FrGaSSe [P-1, no. 2] by hybrid DFT (HSE06) -> calculated band-gap energy 3.55 eV
NbMo3S7Se [Cm], neutral Mo vacancy (next to 6 S), 24-atom cell, from the pure elements by DFT (r2SCAN) (remark: doubtful: it includes the strain energy of another functional's geometry) -> E<sub>f</sub> 5.15 eV
MgN<sub>2</sub>Zn<sub>2</sub> [P-3m1, no. 164], (10-11) facet, 5.1 Å thick by r2SCAN+D3(BJ) -> EA 3.19 eV
Ca<sub>3</sub>Zn [Cmcm, no. 63], hafnium incorporated on the calcium sublattice (6-fold site), 1 out of 18 by DFT (r2SCAN) (remark: doubtful) -> substitution energy 1.54 eV
Ru<sub>2</sub>Y<sub>3</sub>Zn [P4/mmm, no. 123] by PET-OMat-S (machine-learned potential) -> atomic volume 20.9 Å^3/atom
W3Se4STe [P1] by HSE06+D3 -> calculated band-gap energy 1.41 eV
Fe<sub>2</sub>Hf<sub>2</sub>In<sub>2</sub>IrRh [P-4m2, no. 115] by HSE12 -> atomic volume 15.9 Å^3/atom
Zr3C2 [R-3m] by v2-sregTM -> DOS near E<sub>F</sub> (about ±0.2 eV) 0.441 states/eV per atom
Ge<sub>7</sub>Si<sub>6</sub>Sn [Cm, no. 8], bismuth incorporated on the germanium sublattice (site 7 of 7), 1 out of 21 by hybrid DFT (HSE06) -> calculated largest E<sub>g</sub> near the Fermi energy 0.727 eV, calculated ε(lowest unoccupied) − ε(highest occupied) 0.000 eV
Ge<sub>4</sub>NiPt<sub>5</sub> [Amm2, no. 38], (010) facet, 6.9 Å thick by MACE-MPA-0 (machine-learned potential) -> surface energy 1.05 J/m^2
Y3Au2Ge4 [C2/m] by DFT (LDA) -> DOS near E<sub>F</sub> (about ±0.2 eV) 0.396 states/eV per atom
TaMoSe4 [Pmma], sheet, 4 layers by vdW-DF2 -> DOS near E<sub>F</sub> (about ±0.2 eV) 0.619 states/eV per atom
C<sub>4</sub>Hf<sub>3</sub>W [C2/m, no. 12], (010) facet, 6.4 Å thick by DFT (PBEsol) -> calculated band-gap energy 0.00 eV
ordered Ga<sub>0.625</sub>Al<sub>0.375</sub>P<sub>0.625</sub>As<sub>0.375</sub> [P1, no. 1] by DFT (r2SCAN) -> unit-cell parameter a 3.912 Å, lattice parameter b 6.781 Å, unit-cell parameter c 13.24 Å
Hf<sub>4</sub>Sc<sub>3</sub>Zr<sub>4</sub> [P-1, no. 2], neutral scandium-site vacancy (next to 5 Hf, 2 Sc and 5 Zr), simulation box of 44 atoms by hybrid DFT (HSE06) -> DOS near E<sub>F</sub> (about ±0.4 eV) 0.987 states/eV per atom
N<sub>2</sub>SeTh<sub>2</sub> [P-3m1, no. 164], (11-20) facet, 6.0 Å thick by hybrid DFT (HSE06) -> surface energy 1.18 J/m^2
Co<sub>5</sub>V [Cmmm, no. 65] by DFT (LDA) (remark: doubtful: it includes the strain energy of another functional's geometry) -> heat of formation -0.12 eV per atom
Au<sub>2</sub>Ca<sub>3</sub>Zn<sub>9</sub> [C2/m, no. 12] by DFT (r2SCAN) -> unit-cell parameter a 13.90 Å, lattice parameter b 8.939 Å, unit-cell parameter c 4.356 Å
CoLaN<sub>3</sub> [C2/m, no. 12], iron incorporated on the cobalt sublattice, doped with 25% iron by r2SCAN+rVV10 -> net spin magnetization integrated over the cell 1 μ_B, largest local spin magnetic moment μ<sub>spin</sub> 1.624 μ_B
AlGeSc [I4/mmm, no. 139] by DFT (PBEsol) -> atomic volume 17.6 Å^3/atom
PdV<sub>5</sub> [Cmmm, no. 65] by DFT (PBEsol) -> DOS near E<sub>F</sub> (about ±0.4 eV) 1.033 states/eV per atom
Hf2FeCu [Fm-3m] by hybrid DFT (HSE06) -> calculated band-gap energy 0.00 eV
Ge<sub>2</sub>PtS<sub>2</sub>Te<sub>2</sub>, neutral germanium-on-platinum antisite defect in a sheet, simulation box of 35 atoms by hybrid DFT (HSE06) -> ionization energy 6.16 eV
Cu<sub>2</sub>LaP<sub>2</sub> [I4/mmm, no. 139], (100) facet, 7.7 Å thick by PET-MAD-S 1.6 (machine-learned potential) -> surface energy 1.18 J/m^2